Calculated properties

crystal, method, formation energy with the atom's chemical potential taken in crystalline Si [eV], E_final − E_initial for the jump [eV], migration energy [eV]
"Si migration along O-Si⁴⁺-O at the Si(110)/SiO2 interface under -0.1% strain (model A, around site 8, Si-O-Si angles 129° and 153°)", hybrid DFT (HSE06), 3.76, 0.0576, 0.688